With GGA-PBE, we obtain for Pd2GeSi (P21/m) (+2.25% uniaxial strain along [010]) a length of lattice vector a of 5.688 Å, a b lattice parameter of 3.582 Å, a c lattice constant of 6.240 Å, a crystallographic density D$_x$ of 8.191 g/cm3, a ⟨d$_{NN}$⟩ of 2.475 Å and a minimum first-shell coordination distance d$_{min}$ of Pd of 2.439 Å.